Relaxed structures from a DFT study of these cases:
- pseudomorphic V on bare cubic TaN(100)
- V (Im-3m)

They can include metastable forms and reference structures, such as a clean host or a free molecule. Learned potentials proposed many of the starting structures, and made any amorphous part.

Whole layers (N3Ta3V, net moment 2.4 μB), relaxed in r2SCAN+rVV10 with the first 2 atoms held:
7
Lattice="3.1022 0 0 0 3.1022 0 0 0 26.5" pbc="T T F"
Ta 0 0 2
N 1.551 1.551 2
Ta 1.185 1.185 4.096
N 2.722 2.722 4.353
N 1.181 1.181 6.313
Ta 2.743 2.743 6.673
V 1.178 1.178 8.403

Whole layers (N3Ta3V), relaxed in r2SCAN+rVV10 with the first 2 atoms held:
7
Lattice="3.1022 0 0 0 3.1022 0 0 0 26.5" pbc="T T F"
Ta 0 0 2
N 1.551 1.551 2
N 3.101 3.102 4.038
Ta 1.551 1.551 4.25
Ta 3.098 0 6.374
N 1.559 1.551 7.262
V 0.011 1.551 8.45

Whole layers (N3Ta3V, net moment 2.4 μB), relaxed in r2SCAN+rVV10 with the first 2 atoms held:
7
Lattice="3.1022 0 0 0 3.1022 0 0 0 26.5" pbc="T T F"
Ta 0 0 2
N 1.551 1.551 2
Ta 1.917 1.917 4.096
N 0.38 0.38 4.354
N 1.921 1.922 6.313
Ta 0.358 0.359 6.674
V 1.924 1.924 8.403

Whole layers (N3Ta3V, net moment 2.2 μB), relaxed in RPBE with the first 2 atoms held:
7
Lattice="3.1022 0 0 0 3.1022 0 0 0 26.5" pbc="T T F"
Ta 0 0 2
N 1.551 1.551 2
Ta 1.874 1.874 4.148
N 0.34 0.34 4.433
N 1.891 1.891 6.433
Ta 0.331 0.331 6.776
V 1.896 1.896 8.527

Whole layers (N3Ta3V, net moment 2.5 μB), relaxed in r2SCAN+rVV10 with the first 2 atoms held:
7
Lattice="3.1022 0 0 0 3.1022 0 0 0 26.5" pbc="T T F"
Ta 0 0 2
N 1.551 1.551 2
Ta 1.55 1.544 4.117
N 3.101 3.094 4.252
N 1.55 1.543 6.303
Ta 3.101 3.094 6.667
V 1.55 1.543 8.382

Whole layers (N3Ta3V, net moment 1.8 μB), relaxed in PBEsol with the first 2 atoms held:
7
Lattice="3.1022 0 0 0 3.1022 0 0 0 26.5" pbc="T T F"
Ta 0 0 2
N 1.551 1.551 2
Ta 1.553 1.553 4.124
N 0.003 0.003 4.201
N 1.554 1.554 6.294
Ta 0.003 0.003 6.52
V 1.555 1.555 8.242

Whole layers (N3Ta3V, net moment 1.8 μB), relaxed in rev-vdW-DF2 with the first 2 atoms held:
7
Lattice="3.1022 0 0 0 3.1022 0 0 0 26.5" pbc="T T F"
Ta 0 0 2
N 1.551 1.551 2
Ta 1.551 1.551 4.138
N 3.102 3.102 4.242
N 1.552 1.552 6.334
Ta 0.001 0.001 6.61
V 1.552 1.552 8.333

Whole layers (N3Ta3V, net moment 2.1 μB), relaxed in RPBE with the first 2 atoms held:
7
Lattice="3.1022 0 0 0 3.1022 0 0 0 26.5" pbc="T T F"
Ta 0 0 2
N 1.551 1.551 2
Ta 1.551 1.551 4.152
N 0 0 4.286
N 1.551 1.551 6.394
Ta 0 0 6.72
V 1.551 1.551 8.462

Whole layers (N3Ta3V, net moment 2.2 μB), relaxed in RPBE with the first 2 atoms held:
7
Lattice="3.1022 0 0 0 3.1022 0 0 0 26.5" pbc="T T F"
Ta 0 0 2
N 1.551 1.551 2
Ta 1.94 1.94 4.228
N 0.406 0.406 4.672
N 1.955 1.955 6.575
Ta 0.398 0.398 6.92
V 1.958 1.958 8.685

Whole layers (N3Ta3V2, net moment 0.2 μB), relaxed in r2SCAN+rVV10 with the first 2 atoms held:
8
Lattice="3.1022 0 0 0 3.1022 0 0 0 26.5" pbc="T T F"
Ta 0 0 2
N 1.551 1.551 2
Ta 1.555 1.555 4.118
N 0.004 0.004 4.23
N 1.556 1.556 6.313
Ta 0.004 0.004 6.603
V 1.556 1.556 8.362
V 0.005 0.005 9.54

Whole layers (N3Ta3V2, net moment 0.3 μB), relaxed in r2SCAN+rVV10 with the first 2 atoms held:
8
Lattice="3.1022 0 0 0 3.1022 0 0 0 26.5" pbc="T T F"
Ta 0 0 2
N 1.551 1.551 2
Ta 1.939 1.939 4.094
N 0.399 0.399 4.381
N 1.934 1.934 6.35
Ta 0.373 0.373 6.658
V 1.935 1.935 8.431
V 0.387 0.387 9.609

Whole layers (N3Ta3V2), relaxed in PBEsol with the first 2 atoms held:
8
Lattice="3.1022 0 0 0 3.1022 0 0 0 26.5" pbc="T T F"
Ta 0 0 2
N 1.551 1.551 2
Ta 1.551 1.551 4.123
N 3.102 3.102 4.176
N 1.551 1.551 6.308
Ta 0 0 6.507
V 1.551 1.551 8.301
V 0 0 9.394

Whole layers (N3Ta3V2), relaxed in rev-vdW-DF2 with the first 2 atoms held:
8
Lattice="3.1022 0 0 0 3.1022 0 0 0 26.5" pbc="T T F"
Ta 0 0 2
N 1.551 1.551 2
Ta 1.554 1.554 4.137
N 0.003 0.003 4.218
N 1.555 1.555 6.347
Ta 0.004 0.004 6.586
V 1.556 1.556 8.376
V 0.005 0.005 9.498

Whole layers (N3Ta3V2), relaxed in RPBE with the first 2 atoms held:
8
Lattice="3.1022 0 0 0 3.1022 0 0 0 26.5" pbc="T T F"
Ta 0 0 2
N 1.551 1.551 2
Ta 1.55 1.55 4.149
N 3.101 3.101 4.271
N 1.549 1.549 6.405
Ta 3.1 3.1 6.685
V 1.549 1.549 8.484
V 3.1 3.1 9.658

Whole layers (N3Ta3V2), relaxed in RPBE with the first 2 atoms held:
8
Lattice="3.1022 0 0 0 3.1022 0 0 0 26.5" pbc="T T F"
Ta 0 0 2
N 1.551 1.551 2
Ta 1.92 1.92 4.265
N 0.375 0.375 4.816
N 1.921 1.921 6.718
Ta 0.366 0.366 7.019
V 1.922 1.922 8.857
V 0.373 0.373 10.024

Whole layers (N3Ta3V3, net moment 0.3 μB), relaxed in r2SCAN+rVV10 with the first 2 atoms held:
9
Lattice="3.1022 0 0 0 3.1022 0 0 0 26.5" pbc="T T F"
Ta 0 0 2
N 1.551 1.551 2
Ta 1.928 1.928 4.094
N 0.389 0.389 4.359
N 1.925 1.925 6.337
Ta 0.364 0.364 6.648
V 1.934 1.934 8.411
V 0.387 0.387 9.769
V 1.94 1.94 11.036

Whole layers (N3Ta3V3), relaxed in PBEsol with the first 2 atoms held:
9
Lattice="3.1022 0 0 0 3.1022 0 0 0 26.5" pbc="T T F"
Ta 0 0 2
N 1.551 1.551 2
Ta 1.551 1.551 4.123
N 0 0 4.197
N 1.551 1.551 6.31
Ta 0 0 6.517
V 1.551 1.551 8.315
V 0 0 9.658
V 1.551 1.551 10.895

Whole layers (N3Ta3V3), relaxed in rev-vdW-DF2 with the first 2 atoms held:
9
Lattice="3.1022 0 0 0 3.1022 0 0 0 26.5" pbc="T T F"
Ta 0 0 2
N 1.551 1.551 2
Ta 1.551 1.551 4.139
N 0 0 4.236
N 1.552 1.552 6.349
Ta 0.001 0.001 6.594
V 1.551 1.551 8.389
V 0.001 0.001 9.746
V 1.552 1.552 11.001

Whole layers (N3Ta3V3), relaxed in RPBE with the first 2 atoms held:
9
Lattice="3.1022 0 0 0 3.1022 0 0 0 26.5" pbc="T T F"
Ta 0 0 2
N 1.551 1.551 2
Ta 1.551 1.551 4.154
N 0 0 4.28
N 1.551 1.551 6.408
Ta 0 0 6.689
V 1.551 1.551 8.495
V 0 0 9.885
V 1.551 1.551 11.176

Whole layers (N3Ta3V3), relaxed in RPBE with the first 2 atoms held:
9
Lattice="3.1022 0 0 0 3.1022 0 0 0 26.5" pbc="T T F"
Ta 0 0 2
N 1.551 1.551 2
Ta 1.848 1.848 4.143
N 0.313 0.313 4.393
N 1.861 1.861 6.434
Ta 0.304 0.304 6.739
V 1.867 1.867 8.545
V 0.319 0.319 9.938
V 1.872 1.872 11.227

Whole layers (N3Ta3V3), relaxed in RPBE with the first 2 atoms held:
9
Lattice="3.1022 0 0 0 3.1022 0 0 0 26.5" pbc="T T F"
Ta 0 0 2
N 1.551 1.551 2
Ta 1.937 1.937 4.26
N 0.398 0.398 4.767
N 1.944 1.944 6.668
Ta 0.388 0.388 6.983
V 1.945 1.945 8.819
V 0.398 0.398 10.198
V 1.952 1.952 11.487
